gaseous [AlBr3]2, name: aluminium tribromide dimer / ωB97X-D3(BJ) / zero-point energy: 0.232 eV / lowest harmonic wavenumber: 9 cm-1 / highest harmonic wavenumber: 527 cm-1
gaseous nHexNH2⁺, doublet, cation of: hexylamine / ωB97X-D3(BJ) / zero-point energy: 5.626 eV
gaseous MoCl4⁺, doublet, cation of: molybdenum tetrachloride / ωB97X-D3(BJ) / zero-point energy: 0.157 eV / lowest harmonic wavenumber: 34 cm-1 / highest harmonic wavenumber: 528 cm-1
gaseous RhCp(C2Me2)⁺, doublet, cation of: (2-butyne)(cyclopentadienyl)rhodium / ωB97X-D3(BJ) / zero-point energy: 4.666 eV